DFT results

* Zn2VN3 [Cmc2_1], temperature: 300, grain: 20, mass of: V, mass: 180.9: Boltzmann equation in r2SCAN, with V's mass set to 180.9 direction-averaged κL (20 nm grains, 300 K, r²SCAN phonon BTE, one element's mass changed) 7.11 W/mK
* CsPd2O3 [R-3m], temperature: 300, grain: 20, mass of: O, mass: 64.0: Boltzmann equation in r2SCAN, with O's mass set to 64 direction-averaged κL (20 nm grains, 300 K, r²SCAN phonon BTE, one element's mass changed) 2.21 W/mK